DFT results

- the aqueous cleavage of the Si-O bond of Si(CH3)3-OSi(OH)3 (a cluster model of a silylated oxide or low-k film) by water, 3 further explicit waters, in pure water, direct path with no adduct: ωB97M-V/C-PCM//B3LYP-D4 (remark: this method missed its lab check) Gibbs free energy of activation ΔG‡ at 25 °C for the greatest climb from the reactants or any previously reached minimum 157.7 kJ mol⁻¹, base-10 logarithm of the per-bond Eyring rate (s⁻¹) in neat water at 25 °C -14.8
- the aqueous cleavage of the Si-Ge bond of Si(GeH3)(OH)2-GeH3 (a cluster model of SiGe) by water (helped by F⁻), 3 further explicit waters, etchant at 1 mol/L, an alternative to the lowest path found, associative path: r2SCAN-D4/SMD//B3LYP-D4 (remark: this method missed its lab check; ωB97M-V's barriers for Ge and SiGe are far above those from measured etch rates) Gibbs free energy of activation ΔG‡ at 25 °C for the greatest climb from the reactants or any previously reached minimum 53.4 kJ mol⁻¹
- hydrolytic cleavage of the gallium–arsenic bond of the GaAs model compound Ga(OH)$_2$(H$_2$O)-AsH$_2$ by H2O in an aqueous medium, neat H₂O, hydrolytic route, 4 added explicit H₂O: PBE0-D3(BJ)/SMD//B3LYP-D4 (remark: this method missed its lab check; the metal has fewer neighbors than in many solids, so may react far more easily than its film; the metal may hold too few waters; ωB97M-V's barriers on metals are below measured ones) Gibbs free energy of activation ΔG‡ at 25 °C for the greatest climb from the reactants or any previously reached minimum 71.9 kJ mol⁻¹, base-10 logarithm of the per-bond Eyring rate (s⁻¹) in neat water at 25 °C 0.2
- oxidative attack of CH3C(O)OOH on the Ge–H bond of the SiGe model cluster GeH(SiH$_3$)$_2$-H in aqueous solution, etchant conc. 1 M, single-step oxidation, 3 added explicit H₂O: ωB97M-V/SMD//B3LYP-D4 (remark: this method missed its lab check; B3LYP-D4 and ωB97M-V disagree, so the saddle may be misplaced; probably too high, as this functional overestimates saddles with a long O-O bond; ωB97M-V's barriers for Ge and SiGe are far above those from measured etch rates) Gibbs free energy of activation ΔG‡ at 25 °C for the greatest climb from the reactants or any previously reached minimum 131.8 kJ mol⁻¹, common logarithm of the transition-state theory (TST) rate per bond per second in 1 molar etchant at 25 °C -10.3, dilute-limit log k at 25 °C (k = second-order Eyring rate constant per bond in M⁻¹ s⁻¹) -10.3
- Si-O bond breaking by liquid water in a cluster model of HSQ (SiH$_2$(OH)-OSiH$_3$), alternative associative route rather than the lowest found, in neat water with 3 additional explicit waters: LC-ωPBE-D3(BJ)/SMD//B3LYP-D4 (remark: this method missed its lab check; the vibrations don't confirm a saddle) Gibbs free energy of activation ΔG‡ at 25 °C for the greatest climb from the reactants or any previously reached minimum 84.9 kJ mol⁻¹
- aqueous oxidation of the Ge-Si bond of GeH-Si at a corner of a ten-atom cage cut from silicon and capped with H, as on a (111) face, with Si elsewhere (a cluster model of SiGe) by HO2⁻, stepwise oxidative pathway, 1 M etchant, 3 added explicit waters: LC-ωPBE-D3(BJ)/SMD//B3LYP-D4 (remark: this method missed its lab check; ωB97M-V's barriers for Ge and SiGe are far above those from measured etch rates) Gibbs free energy of activation ΔG‡ at 25 °C for the greatest climb from the reactants or any previously reached minimum 79.7 kJ mol⁻¹, common logarithm of the transition-state theory (TST) rate per bond per second in 1 molar etchant at 25 °C -1.2
- Ga–O bond cleavage in Ga(OH)$_2$(H$_2$O)-OGa(OH)$_2$(H$_2$O) (a cluster model of Ga$_2$O$_3$) by H$_2$SO$_4$ in aqueous solution, via initial addition of the incoming ligand to the metal, 1 M etchant as a preformed complex, 3 added explicit waters: PBE0-D3(BJ)/SMD//B3LYP-D4 (remark: this method missed its lab check; the metal has fewer neighbors than in many solids, so may react far more easily than its film; the metal may hold too few waters; ωB97M-V's barriers on metals are below measured ones; forms with a further bridge, which can be much lower, were left out) Gibbs free energy of activation ΔG‡ at 25 °C for the greatest climb from the reactants or any previously reached minimum 56.2 kJ mol⁻¹, log₁₀(k$_{TST}$/s⁻¹) per bond (25 °C, [preassociated etchant] = 1 M) 2.9
- Si–H bond scission by OH⁻(aq) in the SiGe model cluster SiH(GeH$_3$)F–H, 3 additional explicit water molecules, 1 M etchant, associative mechanism: ωB97M-V/SMD//B3LYP-D4 (remark: this method missed its lab check; rough, as its top isn't a saddle) Gibbs free energy of activation ΔG‡ at 25 °C for the greatest climb from the reactants or any previously reached minimum 53.2 kJ mol⁻¹, common logarithm of the transition-state theory (TST) rate per bond per second in 1 molar etchant at 25 °C 3.5
- Ge–Ge bond scission in the Ge model cluster GeH(GeH$_3$)$_2$–GeH$_3$ by F⁻(aq), 1 M etchant, +3 explicit H2O, direct reaction, no adduct formed: ωB97M-V/SMD//B3LYP-D4 (remark: this method missed its lab check; ωB97M-V's barriers for Ge and SiGe are far above those from measured etch rates) Gibbs free energy of activation ΔG‡ at 25 °C for the greatest climb from the reactants or any previously reached minimum 159.7 kJ mol⁻¹, common logarithm of the transition-state theory (TST) rate per bond per second in 1 molar etchant at 25 °C -15.2, dilute-limit log k at 25 °C (k = second-order Eyring rate constant per bond in M⁻¹ s⁻¹) -15.2
- splitting of SiF$_3$–CH$_3$ (a cluster mimicking low-k organosilica) at the Si–C bond by F⁻ in water, no further explicit waters, etchant at 1 mol/L, associative path: DLPNO-CCSD(T)/CBS//B3LYP-D4 plus ωB97M-V/SMD solvation (remark: this method missed its lab check; rough, as its top isn't a saddle; B3LYP-D4 and ωB97M-V disagree, so the saddle may be misplaced; with so few waters the separated reactants lie too high, so the etchant seems too reactive) Gibbs free energy of activation ΔG‡ at 25 °C for the greatest climb from the reactants or any previously reached minimum 234.6 kJ mol⁻¹, common logarithm of the transition-state theory (TST) rate per bond per second in 1 molar etchant at 25 °C -28.3
- N(CH$_3$)$_4$⁺-assisted Si–O cleavage by aqueous OH⁻ in the Si(OH)$_3$-OSi(OH)$_3$ model of SiO$_2$, 1 M pre-complexed etchant, +3 explicit H2O, associative route: ωB97M-V/SMD//B3LYP-D4 (remark: this method missed its lab check) Gibbs free energy of activation ΔG‡ at 25 °C for the greatest climb from the reactants or any previously reached minimum 58.3 kJ mol⁻¹, log₁₀(k$_{TST}$/s⁻¹) per bond (25 °C, [preassociated etchant] = 1 M) 2.6
- cleavage of the Si–C bond in Si(CH$_2$SiH$_3$)(OH)$_2$-CH$_2$SiH$_3$ (model cluster for SiC or SiCO) by aqueous HF$_2$⁻, 3 further explicit waters, etchant at 1 mol/L, an alternative to the lowest path found, dissociative path: r2SCAN-D4/SMD//B3LYP-D4 (remark: this method missed its lab check; rough, as a constrained structure stands in for a saddle) Gibbs free energy of activation ΔG‡ at 25 °C for the greatest climb from the reactants or any previously reached minimum 139.8 kJ mol⁻¹